rearranged form of amorphous Al2O3 with OH, after replacing 5.4 OH per nm² by Br, reaction OH(surface) + HBr(g) → Br(surface) + H2O(g), 1.11 nm² cell by rev-vdW-DF2//r2SCAN+rVV10 (remark: not checked against measurements; a rebuilt layer, which a real surface needn't reach; one patch of a glass that a learned potential made) => mean reaction energy (from zero up to this coverage) 0.08 eV, mean reaction energy (from 3.6 per nm² up to this coverage) 0.40 eV
initially bare Si0.5Ge0.5(100), with buckled dimers (p(2×2)), after adsorbing 1.6 Br per nm², reaction Br(g) → Br(surface), 1.23 nm² cell by HSE06//r2SCAN+rVV10 (remark: r2SCAN+rVV10 missed its lab check on metals; one random arrangement of the alloy) => mean reaction energy (from zero up to this coverage) -3.15 eV
Cu(100) surface carrying 7.9 adsorbed nitrogen atoms per nm², with no termination before adsorption, reaction NH3(g) → N(surface) + 3/2 H2(g), surface area of 1.01 nm² per cell by RPBE//r2SCAN+rVV10 (remark: r2SCAN+rVV10 missed its lab check) => mean reaction energy (from zero up to this coverage) 1.72 eV
hydroxylated monoclinic HfO2(-111), with 2.3 terminal OH and 2.3 bridging OH per nm², after replacing 0.8 OH per nm² by Cl, reaction OH(surface) + 1/2 Cl2(g) → Cl(surface) + 1/2 O2(g) + 1/2 H2(g), 1.31 nm² cell by RPBE//r2SCAN+rVV10 (remark: not checked against measurements) => mean reaction energy (from zero up to this coverage) 1.21 eV
Si(100)-(2×1), with one H on each dimer atom, after adsorbing 0.8 HF per nm², reaction HF(g) → HF(surface, split or whole), 1.18 nm² cell by HSE06//r2SCAN+rVV10 (remark: r2SCAN+rVV10 missed its lab check on metals; a rebuilt layer, which a real surface needn't reach) => mean reaction energy (from zero up to this coverage) -0.95 eV
originally pristine, bare β-phase Si<sub>3</sub>N<sub>4</sub>(10-10) surface with 3 O in place of 2 N at each of 4.5 locations per square nanometer, reaction 2 N(surface) + 3 H2O(g) → 3 O(surface) + 2 NH3(g), surface area of 1.32 nm² per cell by RPBE//r2SCAN+rVV10 (remark: not checked against measurements; a rebuilt layer, which a real surface needn't reach; the slab may be too thin) => mean reaction energy (from zero up to this coverage) -5.89 eV, mean reaction energy (from 3.0 per nm² up to this coverage) -6.18 eV
initially bare m-ZrO<sub>2</sub>(-111) at an oxygen replacement density of 0.8 nm⁻², with 2 Br taking the place of each O, reaction O(surface) + 2 HBr(g) → 2 Br(surface) + H2O(g), surface area of 1.33 nm² per cell by rev-vdW-DF2//r2SCAN+rVV10 (remark: not checked against measurements) => mean reaction energy (from zero up to this coverage) -2.17 eV
OH-covered am-InGaZnO<sub>4</sub> in a rearranged geometry, with 6.9 × 10¹⁴ OH/cm² replaced by F, reaction OH(surface) + HF(g) → F(surface) + H2O(g), surface area of 1.16 nm² per cell by RPBE//r2SCAN+rVV10 (remark: not checked against measurements; one patch of a glass that a learned potential made) => mean reaction energy (from zero up to this coverage) -0.23 eV, mean reaction energy (from 5.2 per nm² up to this coverage) -0.10 eV
initially bare rutile-phase TiO<sub>2</sub>(110) with O replaced by F (2 F per O) at an areal density of 0.9 O nm⁻², reaction O(surface) + 2 HF(g) → 2 F(surface) + H2O(g), surface area of 1.15 nm² per cell by r2SCAN+rVV10 (remark: not checked against measurements; a rebuilt layer, which a real surface needn't reach; sensitive to the slab's thickness) => mean reaction energy (from zero up to this coverage) -2.06 eV
AlN(10-10), with one OH on each top Al and one H on each top N, after replacing 6.5 OH per nm² by Cl, reaction OH(surface) + 1/2 Cl2(g) → Cl(surface) + 1/2 O2(g) + 1/2 H2(g), surface area of 0.93 nm² per cell by RPBE//r2SCAN+rVV10 (remark: not checked against measurements; the starting surface has a lower form) => mean reaction energy (from zero up to this coverage) 1.49 eV
Al(110) surface carrying 13.3 adsorbed oxygen atoms per nm², with no termination before adsorption, reaction H2O(g) → O(surface) + H2(g), surface area of 0.90 nm² per cell by r2SCAN+rVV10 (remark: this method missed its lab check; a rebuilt layer, which a real surface needn't reach) => mean reaction energy (from zero up to this coverage) -2.44 eV
hydroxylated β-Ga<sub>2</sub>O<sub>3</sub>(010) slab with terminal and bridging OH densities of 5.8 and 5.8 nm⁻², respectively, plus 1.5 adsorbed HF per nm², reaction HF(g) → HF(surface, split or whole), surface area of 1.37 nm² per cell by rev-vdW-DF2//r2SCAN+rVV10 (remark: not checked against measurements) => mean reaction energy (from zero up to this coverage) -1.26 eV, mean reaction energy (from 0.7 per nm² up to this coverage) -1.23 eV
TiN(111), with a full layer of O in the places of the next N, after adsorbing 3.2 F per nm², reaction HF(g) → F(surface) + 1/2 H2(g), surface area of 0.93 nm² per cell by r2SCAN+rVV10 (remark: not checked against measurements; a rebuilt layer, which a real surface needn't reach) => mean reaction energy (from zero up to this coverage) -1.35 eV
(0001)-oriented α-quartz SiO<sub>2</sub> taken from a bare surface of siloxane bridges to a loading of 0.7 adsorbed HBr per nm², reaction HBr(g) → HBr(surface, split or whole), surface area of 1.44 nm² per cell by RPBE//r2SCAN+rVV10 (remark: not checked against measurements; a rebuilt layer, which a real surface needn't reach) => mean reaction energy (from zero up to this coverage) -0.61 eV
initially bare bixbyite In<sub>2</sub>O<sub>3</sub>(111) surface at an adsorbed HCl coverage of 0.6 nm⁻², reaction HCl(g) → HCl(surface, split or whole), surface area of 1.78 nm² per cell by r2SCAN+rVV10 (remark: not checked against measurements) => mean reaction energy (from zero up to this coverage) -2.81 eV
Ir(111) surface carrying 7.9 adsorbed hydrogen atoms per nm², with no termination before adsorption, reaction H(g) → H(surface), surface area of 0.76 nm² per cell by RPBE//r2SCAN+rVV10 (remark: r2SCAN+rVV10 missed its lab check) => mean reaction energy (from zero up to this coverage) -2.60 eV
F-covered RuAl(110) at a coverage of 4.0 F atoms/nm², starting from the clean surface, reaction F(g) → F(surface), surface area of 1.00 nm² per cell by rev-vdW-DF2//r2SCAN+rVV10 (remark: r2SCAN+rVV10 missed its lab check; a rebuilt layer, which a real surface needn't reach; r2SCAN+rVV10's magnetism here may be an artefact) => mean reaction energy (from zero up to this coverage) -4.92 eV
Mo(100) surface carrying 2.5 adsorbed sulfur atoms per nm², with no termination before adsorption, reaction H2S(g) → S(surface) + H2(g), surface area of 0.79 nm² per cell by rev-vdW-DF2//r2SCAN+rVV10 (remark: r2SCAN+rVV10 missed its lab check; r2SCAN+rVV10's magnetism here may be an artefact) => mean reaction energy (from zero up to this coverage) -3.59 eV
Br-covered Ge(100) at 4.7 Br atoms/nm², starting from the clean p(2×2) buckled-dimer surface, reaction 1/2 Br2(g) → Br(surface), surface area of 1.28 nm² per cell by HSE06//r2SCAN+rVV10 (remark: r2SCAN+rVV10 missed its lab check on metals) => mean reaction energy (from zero up to this coverage) -1.75 eV, mean reaction energy (from 3.1 per nm² up to this coverage) -1.60 eV
hydroxylated (0001) surface of wurtzite ZnO with 5.6 nm⁻² bridging OH, after Br-for-OH exchange of 5.5 nm⁻², reaction OH(surface) + HBr(g) → Br(surface) + H2O(g), surface area of 1.08 nm² per cell by HSE06//r2SCAN+rVV10 (remark: not checked against measurements; the polar slab has an unscreened field) => mean reaction energy (from zero up to this coverage) -1.13 eV, mean reaction energy (from 3.7 per nm² up to this coverage) -0.79 eV
HCl/GaN(10-10) (6.1 molecules nm⁻² adsorbed on the clean surface), reaction HCl(g) → HCl(surface, split or whole), surface area of 0.99 nm² per cell by (RPA+rSE)@PBEsol//r2SCAN+rVV10 (remark: not checked against measurements) => mean reaction energy (from zero up to this coverage) -2.85 eV
initially bare diamond(100), with symmetric dimers (2×1), after adsorbing 15.8 H per nm², reaction 1/2 H2(g) → H(surface), 1.01 nm² cell by rev-vdW-DF2//r2SCAN+rVV10 (remark: r2SCAN+rVV10 missed its lab check on metals; r2SCAN+rVV10's magnetism here may be an artefact) => mean reaction energy (from zero up to this coverage) -1.88 eV, mean reaction energy (from 11.9 per nm² up to this coverage) -1.81 eV